| Crystal | System | Theory | Remark | Site-projected s spin magnetisation (PAW sphere) [electrons] | p-projected spin density integrated over the atomic PAW sphere [electrons] | n_d↑ − n_d↓ in the atom's PAW sphere [electrons] |
|---|---|---|---|---|---|---|
| amorphous InGaZnO4 | In atom (neighbours O at 2.05, 2.07, 2.14, 2.15 and 2.27 Å; nearest metal Ga at 3.04 Å; 5.32 Å from the defect) at an O vacancy (charge +1; the missing O was bonded to 2 In and 1 Ga; nearest metals In at 1.9 Å, In at 2.0 Å, Ga at 2.6 Å, Ga at 2.7 Å and In at 3.5 Å) | HSE06 on r2SCAN geometries | a learned potential made the glass | 0.004 | 0.003 | 0.001 |